Calculated properties

compound, symmetry, theory, result
MnPd₈Bi₂, "Immm, No. 71", r²SCAN, "sizes of spin moments (with spin-orbit coupling, Mn) 4.25 μB"
La₃SbPO, "P2₁/m, No. 11", r²SCAN+rVV10, absorption of a small sphere in water (400 to 700 nm) 11 μm²/μm³; absorption of a small sphere in water (700 to 1350 nm) 6.9 μm²/μm³
V₁₁CrB₈, "P2/m, No. 10", r²SCAN, volume 10 Å³ per atom
PbZr₂O₂, "I4/mmm, No. 139", r²SCAN, states at the Fermi level per eV per atom of its element (Pb 6s) 0.013; states at the Fermi level per eV per atom of its element (Pb 6p) 0.39; states at the Fermi level per eV per atom of its element (Zr 4d) 0.89; states at the Fermi level per eV per atom of its element (O 2p) 0.052
Sm₂BiO₂, "I4/mmm, No. 139", r²SCAN, interband ε2 (0.5 eV) 7.4; interband ε2 (0.75 eV) 1.7; interband ε2 (1 eV) 0.65; interband ε2 (1.25 eV) 0.30; interband ε2 (1.5 eV) 0.20; interband ε2 (2 eV) 0.13
GaHfTe, "P4/nmm, No. 129", HSE06, calculated band gap 0.0 eV
Ni₂MnGeO₆, "R3, No. 146", r²SCAN+U, other spins edge below the valence band top 0.82 eV; other spins edge above the conduction band bottom 1.04 eV
ordered CaGa₀.₅Al₁.₅, "R-3m, No. 166", r²SCAN, shear modulus 45.3 GPa; Young's modulus 109 GPa; Poisson ratio 0.20; density 3.06 g/cm³; hydrostatic bulk modulus 60.2 GPa; universal anisotropy index 0.00